Simulation summary

## amorphous MoO3 slab with a surface OH density of 4.1 per nm², modeling the native oxide on molybdenum, reaction Mo(PhEt)2 → C16H19Mo* + H* (by C-H scission; Mo(PhEt)2 = bis(ethylbenzene)molybdenum), 1.46 nm² cell, gas at 10 Pa
transition-state theory on rev-vdW-DF2//r2SCAN+rVV10 results
remark: this method missed its lab check on sticking probabilities; a higher saddle may lie on the way; a lower path may exist; one patch of a glass that a learned potential made; the product can fall back, so it assumes a further step that takes 1 s; with estimated vibrations
log10 of the net rate per site in s⁻¹, ignoring competing reactions (150 °C): -21.4
log10 of the net rate per site in s⁻¹, ignoring competing reactions (250 °C): -17.4
log10 of the net rate per site in s⁻¹, ignoring competing reactions (350 °C): -14.7
log10 of the net rate per site in s⁻¹, ignoring competing reactions (450 °C): -13.2

## bare W(110) surface, reaction C6H9* + H2 → BuCCH + H* at a full inhibitor layer of 1-hexyne (bound by BuCCH → C6H9* + ½ H2; 5.4 per nm²), 1.48 nm² cell, gas at 10 Pa
transition-state theory on r2SCAN+rVV10 results
remark: this method missed its lab check on layers' densities and losses; a barrierless path may exist; a higher saddle may lie on the way; a lower path may exist; the loss may only thin the layer; the saddle may be that of another motion
log10 of the net rate per site in s⁻¹, ignoring competing reactions (150 °C): -29.1
log10 of the net rate per site in s⁻¹, ignoring competing reactions (250 °C): -19.6
log10 of the net rate per site in s⁻¹, ignoring competing reactions (350 °C): -13.7
log10 of the net rate per site in s⁻¹, ignoring competing reactions (450 °C): -10.4

## amorphous Si3N4 with 4.3 NH2 and 4.3 NH per nm², reaction N-H* + HfCl4 → N-HfCl3* + HCl at a full inhibitor layer of phenol (bound by phenol → C6H5O* + H*; 1.7 per nm²), 1.16 nm² cell, gas at 10 Pa
transition-state theory on ωB97M-V//r2SCAN+rVV10 results
remark: not checked against measurements; its edge-sharing tetrahedra may be unusually reactive; one patch of a glass that a learned potential made; the slab has a lower form; with estimated vibrations
log10 of the net rate per site in s⁻¹, ignoring competing reactions (150 °C): 4.1
log10 of the net rate per site in s⁻¹, ignoring competing reactions (250 °C): 4.1
log10 of the net rate per site in s⁻¹, ignoring competing reactions (350 °C): 4.1

## bare Cu(111) surface, reaction SiMe2Cl2 → SiMe2Cl* + Cl* (SiMe2Cl2 = dichlorodimethylsilane), 0.88 nm² cell, gas at 10 Pa
transition-state theory on optB88-vdW//r2SCAN+rVV10 results
remark: r2SCAN+rVV10 missed its lab check on sticking probabilities; the product can fall back, so it assumes a further step that takes 1 s
log10 of the net rate per site in s⁻¹, ignoring competing reactions (150 °C): -5.6
log10 of the net rate per site in s⁻¹, ignoring competing reactions (250 °C): -5.8
log10 of the net rate per site in s⁻¹, ignoring competing reactions (350 °C): -6.8
log10 of the net rate per site in s⁻¹, ignoring competing reactions (450 °C): -7.5

## bare TiN(100) surface, reaction [CH3O]* + Ru(chd)(CO)3 → [CH3O]Ru(chd)(CO)2* + CO (Ru(chd)(CO)3 = tricarbonyl(1,3-cyclohexadiene)ruthenium) at a full inhibitor layer of trimethoxy(propyl)silane (bound by Si(nPr)(OMe)3 → SiC5H13O2* + CH3O*; 1.7 per nm²), less one molecule per cell,, 1.78 nm² cell, gas at 10 Pa
transition-state theory on optB88-vdW//r2SCAN+rVV10 results
remark: not checked against measurements; a spectator ligand has slipped on or left its metal; with estimated vibrations
log10 of the net rate per site in s⁻¹, ignoring competing reactions (150 °C): -23.1
log10 of the net rate per site in s⁻¹, ignoring competing reactions (250 °C): -19.2
log10 of the net rate per site in s⁻¹, ignoring competing reactions (350 °C): -16.6

## amorphous SiO2 with 4.1 OH per nm², reaction O-H* + Ru(EtCp)2 → O-Ru(EtCp)* + EtCpH (Ru(EtCp)2 = bis(ethylcyclopentadienyl)ruthenium) at a full inhibitor layer of trimethoxy(propyl)silane (bound by Si(nPr)(OMe)3 + H* → SiC5H13O2* + CH4O; 2.8 per nm²), less one molecule per cell,, 1.45 nm² cell, gas at 10 Pa
transition-state theory on optB88-vdW//r2SCAN+rVV10 results
remark: not checked against measurements; one patch of a glass that a learned potential made; the slab has a lower form; with estimated vibrations
log10 of the net rate per site in s⁻¹, ignoring competing reactions (150 °C): -17.3
log10 of the net rate per site in s⁻¹, ignoring competing reactions (250 °C): -14.5

## OH/H-terminated Si0.5Ge0.5(100) (Si-OH and Ge-H on every dimer, alternating from side to side along the row), reaction Ge-H* + Ru(tmm)(CO)3 → Ge-Ru(CO)3(tmm·H)* (Ru(tmm)(CO)3 = tricarbonyl(trimethylenemethane)ruthenium) at a full inhibitor layer of (dimethylamino)trimethylsilane (bound by SiMe3(NMe2) + H* → SiC3H9* + C2H7N; 3.3 per nm²), 1.22 nm² cell, gas at 10 Pa
transition-state theory on r2SCAN+rVV10 results
remark: not checked against measurements; a structure isn't fully relaxed; from a constrained structure, not a true saddle; one random arrangement of the alloy; the final products' energy is unknown; with estimated vibrations
log10 of the net rate per site in s⁻¹, ignoring competing reactions (150 °C): -51.0
log10 of the net rate per site in s⁻¹, ignoring competing reactions (250 °C): -41.4
log10 of the net rate per site in s⁻¹, ignoring competing reactions (350 °C): -34.9

## bare Pt(111) surface, reaction [C2H3O2]* + Ru(tmm)(CO)3 → [C2H3O2]Ru(tmm)(CO)2* + CO (Ru(tmm)(CO)3 = tricarbonyl(trimethylenemethane)ruthenium) at a full inhibitor layer of acetic acid (bound by AcOH → C2H3O2* + ½ H2; 7.2 per nm²), 1.67 nm² cell, gas at 10 Pa
transition-state theory on r2SCAN+rVV10 results
remark: not checked against measurements; an unconfirmed saddle; with estimated vibrations
log10 of the net rate per site in s⁻¹, ignoring competing reactions (150 °C): -22.7
log10 of the net rate per site in s⁻¹, ignoring competing reactions (250 °C): -18.8
log10 of the net rate per site in s⁻¹, ignoring competing reactions (350 °C): -16.0

## hydroxylated rutile SnO2(110) (4.7 terminal and 4.7 bridging OH per nm²), reaction O-H* + MoO2Cl2 → O-MoO2Cl* + HCl, 1.29 nm² cell, gas at 10 Pa
transition-state theory on r2SCAN+rVV10 results
remark: this method missed its lab check on sticking probabilities; sensitive to the slab's thickness
log10 of the net rate per site in s⁻¹, ignoring competing reactions (150 °C): 3.9
log10 of the net rate per site in s⁻¹, ignoring competing reactions (250 °C): 3.2
log10 of the net rate per site in s⁻¹, ignoring competing reactions (350 °C): 2.6
log10 of the net rate per site in s⁻¹, ignoring competing reactions (450 °C): 2.3

## bare Ru(0001), reaction [C5H14NSi]* + NiCp2 → C5H5* + [C5H14NSi]Ni(C5H5)* (NiCp2 = bis(cyclopentadienyl)nickel) at a full inhibitor layer of (dimethylamino)trimethylsilane (bound by SiMe3(NMe2) → SiC5H14N* + ½ H2; 1.9 per nm²), 1.57 nm² cell, gas at 10 Pa
transition-state theory on r2SCAN+rVV10 results
remark: not checked against measurements; from a constrained structure, not a true saddle; the final products' energy is unknown; with estimated vibrations
log10 of the net rate per site in s⁻¹, ignoring competing reactions (150 °C): -33.6
log10 of the net rate per site in s⁻¹, ignoring competing reactions (250 °C): -27.7
log10 of the net rate per site in s⁻¹, ignoring competing reactions (350 °C): -23.6

## amorphous HfO2 with 6.7 OH per nm², reaction O-H* + GaMe3 → O-GaMe2* + CH4 (GaMe3 = trimethylgallium) at a full inhibitor layer of aniline (bound by aniline + OH* → C6H6N* + H2O; 4.2 per nm²), 1.19 nm² cell, gas at 10 Pa
transition-state theory on rev-vdW-DF2//r2SCAN+rVV10 results
remark: not checked against measurements; one patch of a glass that a learned potential made; with estimated vibrations
log10 of the net rate per site in s⁻¹, ignoring competing reactions (150 °C): -16.3
log10 of the net rate per site in s⁻¹, ignoring competing reactions (250 °C): -14.0
log10 of the net rate per site in s⁻¹, ignoring competing reactions (350 °C): -12.3

## model ruthenium native oxide, disordered RuO2 on Ru(0001), OH density 3.8 per nm², reaction [C4H11O3P]* + Ru(tmm)(CO)3 → [C4H11O3P]Ru(tmm)(CO)2* + CO (Ru(tmm)(CO)3 = tricarbonyl(trimethylenemethane)ruthenium) at a full inhibitor layer of butylphosphonic acid (bound by BuPO3H2 + OH* → PC4H10O3* + H2O; 3.8 per nm²), 1.57 nm² cell, gas at 10 Pa
transition-state theory on rev-vdW-DF2//r2SCAN+rVV10 results
remark: not checked against measurements; its electronic state is in doubt; one patch of a glass that a learned potential made; with estimated vibrations
log10 of the net rate per site in s⁻¹, ignoring competing reactions (150 °C): -19.3
log10 of the net rate per site in s⁻¹, ignoring competing reactions (250 °C): -15.8
log10 of the net rate per site in s⁻¹, ignoring competing reactions (350 °C): -13.4

## amorphous Al2O3 film surface with an areal OH density of 7.2/nm², reaction MoCl5 → MoCl4* + Cl* at a full inhibitor layer of 1,2-ethanedithiol (bound by ethanedithiol + OH* → C2H5S2* + H2O; 2.7 per nm²), 1.11 nm² cell, gas at 10 Pa
transition-state theory on rev-vdW-DF2//r2SCAN+rVV10 results
remark: not checked against measurements; from a constrained structure, not a true saddle; one patch of a glass that a learned potential made; the product can fall back, so it assumes a further step that takes 1 s; the slab has a lower form; with estimated vibrations
log10 of the net rate per site in s⁻¹, ignoring competing reactions (250 °C): -12.3
log10 of the net rate per site in s⁻¹, ignoring competing reactions (400 °C): -12.7
log10 of the net rate per site in s⁻¹, ignoring competing reactions (550 °C): -12.9

## AlN(0001), with NH2 on three in four of the top Al atoms and NH3 on the rest, carrying the product of N-H* + Mo(NMe2)4 → N-Mo(NMe2)3* + HNMe2, reaction Mo(NMe2)3* + H2 → MoH(NMe2)2* + HNMe2, 1.00 nm² cell, gas at 10 Pa
transition-state theory on rev-vdW-DF2//r2SCAN+rVV10 results
remark: not checked against measurements; its electronic state is in doubt; the polar slab has an unscreened field; the precursor's own reaction is doubtful; the reference surface relaxed to a lower form
log10 of the net rate per site in s⁻¹, ignoring competing reactions (150 °C): -11.8
log10 of the net rate per site in s⁻¹, ignoring competing reactions (250 °C): -9.1
log10 of the net rate per site in s⁻¹, ignoring competing reactions (350 °C): -7.2
log10 of the net rate per site in s⁻¹, ignoring competing reactions (450 °C): -5.9

## amorphous Ta2O5 film surface with an areal OH density of 4.7/nm², reaction [C2H3O2]* + MoCl5 → Cl* + [C2H3O2]MoCl4* at a full inhibitor layer of acetic acid (bound by AcOH + OH* → C2H3O2* + H2O; 3.9 per nm²), less one molecule per cell,, 1.27 nm² cell, gas at 10 Pa
transition-state theory on optB88-vdW//r2SCAN+rVV10 results
remark: not checked against measurements; a higher saddle may lie on the way; an unconfirmed saddle; in the adsorbed product the ligand only bridges to the surface; one patch of a glass that a learned potential made; other bonds change too; the product can fall back, so it assumes a further step that takes 1 s; the slab has a lower form; with estimated vibrations
log10 of the net rate per site in s⁻¹, ignoring competing reactions (250 °C): -2.4
log10 of the net rate per site in s⁻¹, ignoring competing reactions (400 °C): -2.3

## Si(100)-(2×1):OH,H (one pair per dimer, OH confined to one side of the dimer row), reaction Si-H* + Hf(NEtMe)4 → Si-Hf(NEtMe)3* + HNEtMe (Hf(NEtMe)4 = tetrakis(ethylmethylamido)hafnium), 1.18 nm² cell, gas at 10 Pa
transition-state theory on ωB97M-V//r2SCAN+rVV10 results
remark: r2SCAN+rVV10 missed its lab check on sticking probabilities; crowded by its periodic images; with estimated vibrations
log10 of the net rate per site in s⁻¹, ignoring competing reactions (150 °C): -4.5
log10 of the net rate per site in s⁻¹, ignoring competing reactions (250 °C): -4.7
log10 of the net rate per site in s⁻¹, ignoring competing reactions (350 °C): -4.8
log10 of the net rate per site in s⁻¹, ignoring competing reactions (450 °C): -4.8